Computed values

Q: What does HSE06-D3(BJ)//r2SCAN+rVV10 give for the etch step (*CH2)2(*O)SiF + HCl(g) → (*CH2)2SiClF + *OH (HCl breaking the Si-O back bond; CH2 in place of two of the site's O neighbours) on hydroxylated (101) face of α-cristobalite (SiO2) bearing 4.9 Q³ silanols per nm² (1.63 nm² cell) (remark: r2SCAN+rVV10 missed its lab check on barriers; a higher saddle may lie on the way; the saddle covers only a later part of the step; the saddle covers only part of the step)?
A: The forward barrier from the adsorbed state is 2.07 eV, the saddle-point energy relative to the separated-reactant asymptote is 1.56 eV and the back-reaction barrier is 1.13 eV.

Task: estimate the r2SCAN+rVV10 result for the etch step (*Si)2(*SiH)Si(OH) + HF(g) → (*Si)2SiF(OH) + *SiH2 (HF breaking the Si-Si dimer bond) on Si(100)-(2×1):H with one H on each dimer atom (1.18 nm² cell) (remark: this method missed its lab check on barriers).
Answer: activation energy Ea, referenced to the adsorbed state 1.59 eV, saddle-point energy relative to the separated reactants 1.05 eV and transition-state energy relative to the final state, ETS − EFS 2.64 eV